First-principles data

When interstitial La at the 90° Shockley partial in Si (Fd-3m) (Burgers vector 1/6⟨112⟩, line along ⟨110⟩, glide plane (111), core structure: glide set, with the double-period reconstruction, one defect per 15.4 Å of line) is calculated with HSE06 on r2SCAN geometries (remark: not checked against measurements), the ε(0/-1) − E_VBM in the bulk is 1.00 eV.
We ran r2SCAN on interstitial Na at the core of the basal 30° Shockley partial dislocation with C core atoms in carborundum (P6₃mc, no. 186) (4H polytype, Burgers vector 1/3⟨1-100⟩, line along ⟨11-20⟩, glide plane (0001), core structure: glide set, with its core atoms paired along the line, one defect per 12.3 Å of line) (remark: not checked against measurements) and found that its core-site defect level (+1/-1) above bulk E_v is 1.75 eV.
When interstitial lithium at an a-type threading edge dislocation (TED) in gallium mononitride (P6₃mc, no. 186) (Burgers vector 1/3⟨11-20⟩, line along [0001], glide plane (1-100), core structure: 5/7 ring, one defect per 10.4 Å of line) is calculated with r2SCAN (remark: not checked against measurements), the core-site defect level (+1/0) above bulk E_v is 1.18 eV and the core-site defect level (0/-1) above bulk E_v is 1.73 eV.